{"formula": "Sc2HfIn(110) surface", "sg": "P4/mmm, No. 123", "case": "9.2 Å film", "xc": "HSE03+SOC", "WF [eV]": 3.7}
{"formula": "Ti2TaSi6(001) surface", "sg": "C222, No. 21", "case": "13.1 Å film", "xc": "optB86b-vdW", "WF [eV]": 4.0}
{"formula": "Mg2FeGa3", "sg": "P63/mmc", "case": "(10-10) surface, 13.5 Å film", "xc": "HSE06", "remark": "doubtful", "WF [eV]": 3.7}
{"formula": "AuCu I(101) surface", "case": "19.9 Å film", "xc": "r²SCAN", "WF [eV]": 5.0}
{"formula": "Zr2MnRh(110) surface", "sg": "P4/mmm, No. 123", "case": "4.5 Å film", "xc": "PBEsol", "remark": "doubtful: a missing or small moment may come from starting with too little spin, or none", "WF [eV]": 3.6}
{"formula": "LaNiGe2(001) surface", "sg": "Pnma, No. 62", "case": "15.7 Å film", "xc": "LDA", "WF [eV]": 3.9}
{"formula": "Au2Sn3(10-11) surface", "sg": "R-3c, No. 167", "case": "8.8 Å film", "xc": "HSEsol+SOC", "WF [eV]": 4.4}
{"formula": "MnPd10(001) surface", "sg": "C2/m, No. 12", "case": "17.7 Å film", "xc": "GAM", "WF [eV]": 4.6}